Computed values

r2SCAN+rVV10 gives the etch step (*O)Si(OH)3 + H2O(g) + H2O(g) → *OH + H2O(g) + Si(OH)4(g) (H2O breaking the last Si-O back bond, with a second H2O as the proton's relay; once the site has reacted with 1 H2O) on amorphous SiO2 with 4.1 OH per nm² (at a site where one Si atom starts bonded to O at 1.61, O at 1.62, O at 1.63, O at 1.64 Å, 1.45 nm² cell) (remark: this method missed its lab check on barriers; a higher saddle may lie on the way; one patch of a glass that a learned potential made; one site of one small amorphous model; the surface is metastable, as it has a lower form) an activation barrier relative to the adsorbed state of 1.74 eV, a TS energy relative to separated reactants of 0.35 eV, a barrier for the reverse step, starting from the adsorbed products of 1.39 eV and a largest cumulative energy rise from any state to a later one on the reaction and desorption pathway of 2.20 eV. RPBE//r2SCAN+rVV10 predicts that the etch step (*Ge)GeF3 → *GeF + GeF2(g) (GeF2 leaving; once the site has reacted with 2 HF) on Ge(111) with a monolayer of H (one on each outermost Ge atom) (A_cell = 1.25 nm²) (remark: r2SCAN+rVV10 missed its lab check on barriers) has an activation energy of 0.72 eV and a max(E_later − E_earlier) over all pairs of states on the reaction pathway, desorption included of 0.72 eV.